DFT results

Task: estimate the r2SCAN+rVV10 on rescaled rev-vdW-DF2 geometries result for In in place of one Al atom 4.0 Å below the Al-terminated Al3Ta(110) surface (remark: the same calculation in rev-vdW-DF2 missed its lab check on pure metals).
Answer: substitution energy (In taken from gaseous InH3 minus 3/2 H2, Al returned to solid Al) -0.81 eV